[r2SCAN molecular dynamics] rearranged form of amorphous Al2O3 with OH, then modified (added HF: 0.9 per nm²), recoil ejection of AlF(OH) from the surface, kick along the outward normal to the group AlF(OH) as a whole, which has 2 Al-O bonds to the surface and whose Al lies 2.05 Å below the highest atom, 1.11 nm² cell at 0 K (remark: not checked against measurements; a learned potential made the glass): estimated residual outward kinetic energy of AlF(OH) after escape, for a recoil energy of 16.22 eV = 1.96 eV, estimated residual outward kinetic energy of AlF(OH) after escape, for a recoil energy of 17.15 eV = 3.81 eV, estimated residual outward kinetic energy of AlF(OH) after escape, for a recoil energy of 19.18 eV = 6.84 eV